Computed values

formula & symmetry & case & method & net spin on the atom (in its Voronoi cell) [electrons] \\
\hline
4H-silicon carbide & P63mc, No. 186 & defect pair of Si-site Mg and Si-site Al, 4H polytype, charge 0, spin 3/2, on the hexagonal site of Si and the quasi-cubic site of Si, about Cs symmetry, nucleus: Si with 4 C at 1.85 to 1.89 Å, 3.84 Å from the atom with the most spin, mean of 4 alike & r²SCAN on HSE06 geometries & 0.004 \\